Calculated properties

Calculations on LiBa4B3N6 (No. 229) with DFT-HSE06 yield a computed minimum vertical band gap of 3.760 eV.

With DFT-PBEsol, we obtain for ordered Si0.5Sn0.5 (No. 186) (at p = 1 GPa) a ΔV/V_0 of -1.552 %.

Calculations on Pt4Pd3Si (No. 139) with DFT-HSE06 yield a lowest optical-branch frequency at the BZ center (negative for an imaginary mode) of 70.68 cm⁻¹.

With DFT-HSE06, we obtain for ordered PbSe0.8Te0.2 (No. 12) (+0.75% [001] uniaxial strain) a lattice parameter a of 14.62 angstrom, a unit-cell edge length b of 4.401 angstrom, a lattice constant c of 10.90 angstrom, a mass per unit volume of 8.069 g/cc, an average nearest-neighbour interatomic distance of 3.083 angstrom and a shortest Te–X distance (X in the first shell) of 3.200 angstrom.

With DFT-HSE06, we obtain for LaTi2Al4 (No. 139) an average volume per atom of 19.3 Å³/atom.

Calculations on MoTaW4 (No. 65) with optB86b-vdW yield a D(E) averaged from about 0.2 eV below to about 0.2 eV above E_F of 0.406 states/eV per atom.

Calculations on W2IrPt (No. 123) with DFT-r2SCAN yield an electrical resistivity at 300 K of 12.4 micro-ohm cm.

With DFT-PBEsol, we obtain for CsHTe (P21/m) an average volume per atom of 37.6 Å³/atom.

With BEEF-vdW, we obtain for ordered Sn0.5Si0.5S0.5Se1.5 (No. 156) a m_h* (harmonic average over directions) of 0.486 mₑ.

Calculations on AgS2 (Cc) with DFT-PBEsol yield a formation energy per atom of 0.01 eV per atom.

Calculations on V5Fe (No. 123) with TM yield a D(E) averaged from about 0.2 eV below to about 0.2 eV above E_F of 0.978 states/eV per atom.

With DFT-PBEsol, we obtain for KP3 (No. 140) (remark: without LO-TO splitting) a highest optical phonon frequency at Γ of 777 cm⁻¹.

Calculations on Mg2AuNi (No. 123) with DFT (LDA) yield a formation energy per atom of -0.37 eV per atom.

Calculations on FeGa2Si (P63/mmc) with DFT-PBEsol yield a formation energy per atom of -0.17 eV per atom.

With PET-MAD-S 1.6 (machine-learned potential), we obtain for Ti2N2O (No. 139) (remark: without LO-TO splitting) a highest optical phonon frequency at Γ of 712 cm⁻¹.

With DFT-HSE06, we obtain for RbGaH4 (F-43m) (+0.5% biaxial strain in the (111) plane) a computed minimum vertical band gap of 6.083 eV.

With MACE-MPA-0 (machine-learned potential), we obtain for CaPdGe (No. 194) a lowest optical-branch frequency at the BZ center (negative for an imaginary mode) of 55.16 cm⁻¹.

With PET-MAD-S 1.6+D3(BJ) (machine-learned potential), we obtain for delafossite AgAlO2 (No. 166) (+1.6% (0001) biaxial strain) an elastic strain energy of 6.426 meV/atom and an average in-plane normal stress (+ tensile, − compressive) of 5.690 GPa.

With PET-MAD-S 1.6 (machine-learned potential), we obtain for In3Ga3Sb2As3P (No. 8) a bulk modulus B of 55 GPa.

Calculations on Ba2Tl2O5 (No. 46) with DFT-PBEsol yield a mass per unit volume of 7.845 g/cc, an average nearest-neighbour interatomic distance of 2.267 angstrom, a lattice parameter a of 16.87 angstrom, a unit-cell edge length b of 6.311 angstrom, a lattice constant c of 6.071 angstrom and an average distance from the Tl site to its first coordination shell of 2.225 angstrom.

With DFT-PBEsol, we obtain for Mg2SbH (No. 129) a mass per unit volume of 4.048 g/cc, an average nearest-neighbour interatomic distance of 2.231 angstrom, a lattice parameter a of 4.295 angstrom, a lattice constant c of 7.624 angstrom and an average distance from the Mg site to its first coordination shell of 2.181 angstrom.

With PET-OMAD-S (machine-learned potential), we obtain for Al4As3Bi (Amm2) a lowest optical-branch frequency at the BZ center (negative for an imaginary mode) of 34.70 cm⁻¹.

Calculations on BaAs2Sb (No. 12) with DFT-r2SCAN yield a CBM effective mass of 0.33 mₑ.

Calculations on CsKAuSb (No. 40) with MACE-MPA-0 (machine-learned potential) yield an average volume per atom of 39.5 Å³/atom.

Calculations on TiAg2In4 (P4/mmm) with DFT-HSE06 yield an average volume per atom of 21.3 Å³/atom.

Calculations on AgCNS (No. 15) (+1.5% [010]/[100] shear strain) with DFT-PBEsol yield a computed minimum vertical band gap of 2.493 eV.

Calculations on Sr2GaAl (R3m) with rVV10 yield an average volume per atom of 35.0 Å³/atom.

With SevenNet-0 (machine-learned potential), we obtain for Ni2AgAu (P2/m) a lowest optical-branch frequency at the BZ center (negative for an imaginary mode) of -58.60 cm⁻¹.

Calculations on ordered SrPb2Te2.5S0.5 (No. 12) with optB88-vdW yield a CBM effective mass of 0.20 mₑ.

Calculations on MgInAlSeS3 (No. 1) with DFT-PBEsol yield a Hill shear modulus of 16.81 GPa, a Young's modulus (Voigt–Reuss–Hill average) of 43.35 GPa, an ω_max(Γ) of the simulation cell of 441.0 cm⁻¹, a ΔH_mix relative to MgInAlSe4 (I-4) and MgInAlS4 (I-4) of 1.902 meV/atom, a ν (Hill average) of 0.290 and a longitudinal wave speed c_L in a polycrystal of 4.129 km s⁻¹.

With DFT-PBEsol, we obtain for GeSi5 (No. 44) (at p = 2 GPa) an average volume per atom of 20.0 Å³/atom.

With DFT-r2SCAN, we obtain for ordered Mg0.25Zn0.75Se0.25Te0.75 (No. 160) an average volume per atom of 28.1 Å³/atom.